DFT results

[r2SCAN] Sr2RhPtSn4 [Amm2]: unscreened Drude plasma energy = 4.46 eV, lowest principal unscreened plasma frequency = 3.83 eV, lowest plasmon frequency = 12.89 eV, solar absorptance of an opaque sample = 47 %, VLT (10 nm film) = 34 %, energy width ΔE of the hyperbolic window = 0.00 eV